Simulation summary

Q: What does HSE06 on r2SCAN geometries give for an O atom (bonded to 1 In, 2 Ga and 1 Zn; 2.79 Å from the defect) at an O vacancy holding two H (charge +2; as one H on metal and a hydroxyl; the missing O was bonded to 1 In, 2 Ga and 1 Zn; nearest metals Zn at 1.8 Å, In at 2.0 Å, Ga at 2.4 Å, Ga at 2.8 Å and Ga at 3.2 Å) in amorphous indium gallium zinc oxide with an atomic ratio of In:Ga:Zn = 1:2:1 (remark: such values missed their lab check; a learned potential made the glass; includes a lasting rearrangement of the glass; the sign means little, as η is near 1)?
A: The C_Q(¹⁷O) is -2.65 MHz.

Q: What does r2SCAN+rVV10 give for one CO molecule in amorphous SiO₂ structure of typical density obtained via bond-switching moves (at one cell's bottleneck, in a ring of 8 Si and 8 O atoms, centred 2.41 Å from the nearest atom of the undisturbed glass, closest contact C to O 2.49 Å, at the transition state) (remark: the glass is a bond-switching model)?
A: The net AIM charge on the molecule is -0.04 e, the separation of the bonded atoms in the molecule is 1.139 Å, the maximum atomic displacement of the glass is 0.29 Å and the strain energy E_strain of the host glass is 0.23 eV.